Computed values

compound, symmetry, system, method, remark, electron effective mass m* [m₀]
Mo2 S1 Se2 Te5 W2, "Cm, No. 8", -, rVV10, doubtful, 0.56
ordered NaBr0.75Cl0.25, "Pm-3m, No. 221", +2% (001) biaxial strain, LDA (VWN), -, 0.32